Calculated properties

ordered KI₁.₅Br₀.₅ in #12
functional: PET-OMAD-S (machine-learned potential)
remark: doubtful: the cell and its end members may not have kept one structure
energy of mixing from KBr2 and KI2 in the C2/m structure: 48.66 meV/atom